{"compound": "tetragonal GaAl4As2Sb3", "space_group": "No. 119", "system": "-1% (001) biaxial strain", "method": "PET-OMat-S+D3(BJ) (machine-learned potential)", "energy relative to the unstrained cell [meV/atom]": 1.479, "mean in-plane stress, positive in tension [GPa]": -0.895}
{"compound": "orthorhombic iodotrifluoromethane", "space_group": "No. 36", "system": "+1.5% (010) biaxial strain, out-of-plane dimension fixed", "method": "rev-vdW-DF2", "energy relative to the unstrained cell [meV/atom]": 0.244, "mean in-plane stress, positive in tension [GPa]": 0.166}
{"compound": "InAl6P7", "space_group": "R3m", "system": "-1% uniaxial strain along [11-20]", "method": "SevenNet-l3i5 (machine-learned potential)", "energy relative to the unstrained cell [meV/atom]": 0.714, "uniaxial stress, positive in tension [GPa]": -1.063}
{"compound": "rhombohedral In4Al3NAs6", "space_group": "No. 160", "system": "+4.5% (0001) biaxial strain", "method": "PET-OMAD-S+D3(BJ) (machine-learned potential)", "energy relative to the unstrained cell [meV/atom]": 36.28, "mean in-plane stress, positive in tension [GPa]": 5.281}
{"compound": "Hg4SrAs2", "space_group": "R-3m", "system": "-1.6% uniaxial strain along [11-20]", "method": "r²SCAN", "remark": "doubtful", "energy relative to the unstrained cell [meV/atom]": 0.473}
{"compound": "rhombohedral Bi8Te3", "space_group": "No. 166", "system": "under uniaxial strain of -3% in the [0001] direction, other dimensions fixed", "method": "SCAN+rVV10", "energy relative to the unstrained cell [meV/atom]": 5.112, "uniaxial stress, positive in tension [GPa]": -1.707}
{"compound": "trigonal Nb4V2Mo3", "space_group": "No. 164", "system": "+2% (0001) biaxial strain", "method": "GGA-PBEsol", "remark": "doubtful", "energy relative to the unstrained cell [meV/atom]": 9.724}
{"compound": "Cu2ZnSnS4", "space_group": "I-4", "system": "-2.4% uniaxial strain along [110]", "method": "MACE-MPA-0+D3(BJ) (machine-learned potential)", "energy relative to the unstrained cell [meV/atom]": 2.538, "uniaxial stress, positive in tension [GPa]": -1.730}
{"compound": "cubic Ba2PbTiO6", "space_group": "No. 225", "system": "+3% (001) biaxial strain", "method": "PET-OMAD-S (machine-learned potential)", "energy relative to the unstrained cell [meV/atom]": 19.74, "mean in-plane stress, positive in tension [GPa]": 7.107}
{"compound": "tetragonal Mg4GaSn5", "space_group": "No. 123", "system": "under uniaxial strain of +3% in the [110] direction, other dimensions fixed", "method": "PET-OMAD-S (machine-learned potential)", "energy relative to the unstrained cell [meV/atom]": 3.602, "uniaxial stress, positive in tension [GPa]": 1.616}
{"compound": "tetragonal MgAu5Ag2", "space_group": "No. 139", "system": "-0.75% (100) biaxial strain", "method": "PET-OMAD-S (machine-learned potential)", "energy relative to the unstrained cell [meV/atom]": 0.805, "mean in-plane stress, positive in tension [GPa]": -1.041}
{"compound": "Zn8SeTe7", "space_group": "Pmm2", "system": "+2.4% shear strain between [100] and [001]", "method": "Stillinger-Weber (force field)", "energy relative to the unstrained cell [meV/atom]": 1.306, "shear stress [GPa]": 0.634}
{"compound": "tetragonal CaPdBN", "space_group": "No. 129", "system": "+2% (110) biaxial strain", "method": "SevenNet-l3i5 (machine-learned potential)", "energy relative to the unstrained cell [meV/atom]": 7.143, "mean in-plane stress, positive in tension [GPa]": 4.007}
{"compound": "CrCu2ZnN", "space_group": "P4/mmm", "system": "-1.5% biaxial strain in the (001) plane", "method": "LDA", "energy relative to the unstrained cell [meV/atom]": 5.505, "mean in-plane stress, positive in tension [GPa]": -5.566}
{"compound": "tetragonal Zr3Ru2Pt", "space_group": "No. 123", "system": "+3% (001) biaxial strain", "method": "GGA-PBEsol", "remark": "doubtful", "energy relative to the unstrained cell [meV/atom]": 16.93}
{"compound": "triclinic silicon(IV) oxide", "space_group": "No. 1", "system": "uniaxial [100] strain of +2%", "method": "r²SCAN", "energy relative to the unstrained cell [meV/atom]": 2.254, "uniaxial stress, positive in tension [GPa]": 2.347}
{"compound": "cubic BiTlF6", "space_group": "No. 225", "system": "uniaxial [001] strain of -1.2%", "method": "r²SCAN", "energy relative to the unstrained cell [meV/atom]": 2.184, "uniaxial stress, positive in tension [GPa]": -2.326}
{"compound": "HT-TiPtGe", "space_group": "Pnma", "system": "-2.25% biaxial strain in the (001) plane", "method": "GGA-PBEsol", "energy relative to the unstrained cell [meV/atom]": 16.02, "mean in-plane stress, positive in tension [GPa]": -7.324}
{"compound": "trigonal MgCdHg2Se4", "space_group": "No. 156", "system": "-1% (0001) biaxial strain", "method": "r²SCAN", "energy relative to the unstrained cell [meV/atom]": 1.572, "mean in-plane stress, positive in tension [GPa]": -0.830}
{"compound": "Hf2MoCo6Al3", "space_group": "P4/mmm", "system": "+1.2% biaxial strain in the (001) plane", "method": "MACE-MPA-0 (machine-learned potential)", "remark": "doubtful: it relaxed to a cell whose proportions differ from the given one's by over 8%", "energy relative to the unstrained cell [meV/atom]": 1.794, "mean in-plane stress, positive in tension [GPa]": 1.646}
{"compound": "Ba3SSe2", "space_group": "Immm", "system": "+4.5% shear strain between [001] and [100]", "method": "PET-OMAD-S (machine-learned potential)", "energy relative to the unstrained cell [meV/atom]": 8.425, "shear stress [GPa]": 1.776}
{"compound": "trigonal UCu2P2", "space_group": "No. 164", "system": "+0.75% (10-10) biaxial strain", "method": "SevenNet-l3i5 (machine-learned potential)", "energy relative to the unstrained cell [meV/atom]": 0.903, "mean in-plane stress, positive in tension [GPa]": 1.169}
{"compound": "Ge2Bi2Te5", "space_group": "Cm", "system": "+0.8% biaxial strain in the (100) plane", "method": "MACE-MPA-0 (machine-learned potential)", "energy relative to the unstrained cell [meV/atom]": 0.880, "mean in-plane stress, positive in tension [GPa]": 0.512}
{"compound": "trigonal dimagnesium silicate", "space_group": "No. 164", "system": "-2.4% (0001) biaxial strain, out-of-plane dimension fixed", "method": "PET-MAD-S 1.6 (machine-learned potential)", "energy relative to the unstrained cell [meV/atom]": 10.77, "mean in-plane stress, positive in tension [GPa]": -7.301}
{"compound": "orthorhombic Nb2MoO8", "space_group": "No. 35", "system": "+1% (001) biaxial strain", "method": "HSE", "remark": "doubtful: two programs disagree under PBEsol", "energy relative to the unstrained cell [meV/atom]": 4.070}
{"compound": "tetragonal ScPb2TaO6", "space_group": "No. 127", "system": "uniaxial [100] strain of -1%", "method": "r²SCAN", "energy relative to the unstrained cell [meV/atom]": 1.036, "uniaxial stress, positive in tension [GPa]": -2.276}
{"compound": "CaH2", "space_group": "Fm-3m", "system": "-0.5% biaxial strain in the (001) plane", "method": "BLYP+D3", "energy relative to the unstrained cell [meV/atom]": 0.201, "mean in-plane stress, positive in tension [GPa]": -0.497}
{"compound": "rhombohedral B3N2As", "space_group": "No. 155", "system": "-2.25% (0001) biaxial strain", "method": "GFN1-xTB (tight binding)", "remark": "doubtful: it relaxed to a cell whose proportions differ from the given one's by over 8%", "energy relative to the unstrained cell [meV/atom]": 16.57, "mean in-plane stress, positive in tension [GPa]": -10.23}
{"compound": "tetragonal CrCo7", "space_group": "No. 123", "system": "+1.5% (001) biaxial strain", "method": "MACE-MPA-0 (machine-learned potential)", "energy relative to the unstrained cell [meV/atom]": 3.905, "mean in-plane stress, positive in tension [GPa]": 3.639}
{"compound": "orthorhombic Mg2AgF5", "space_group": "No. 63", "system": "-2% (001) biaxial strain", "method": "r²SCAN", "energy relative to the unstrained cell [meV/atom]": 4.275, "mean in-plane stress, positive in tension [GPa]": -2.810}
{"compound": "trigonal MgHfN2", "space_group": "No. 156", "system": "-1.5% (11-20) biaxial strain, out-of-plane dimension fixed", "method": "GGA-PBEsol", "energy relative to the unstrained cell [meV/atom]": 7.798, "mean in-plane stress, positive in tension [GPa]": -7.006}
{"compound": "rhombohedral PdAu", "space_group": "No. 166", "system": "+3% (11-20) biaxial strain, out-of-plane dimension fixed", "method": "PET-OMAD-S (machine-learned potential)", "energy relative to the unstrained cell [meV/atom]": 31.84, "mean in-plane stress, positive in tension [GPa]": 9.982}